Calculated properties

r2SCAN + a Boltzmann size-effect model predicts that Be1 Pd3 (Cmcm) (J ∥ [1-10] on (111), single crystal, Fuchs-Sondheimer-type diffuse surfaces with p = 0) (remark: not checked against measurements; its bulk resistivity comes from a calculation that missed its lab check) has a resistivity at 295 K for a film thickness of 5 nm of 15.8 μΩ cm, a resistivity at 295 K for a film thickness of 10 nm of 11.1 μΩ cm and a resistivity at 295 K for a film thickness of 20 nm of 8.39 μΩ cm.